Within r2SCAN, the (211) surface of B2 TiAl (Pm-3m) is found to have a surface energy of 1.67 J/m2.